Q: What does PBEsol+U+V (U and V by linear response) give for Rb2MnCl5 (P4/mmm) (element: Mn)?
A: The largest moment of an atom by PBEsol+U+V is 3.95 μB.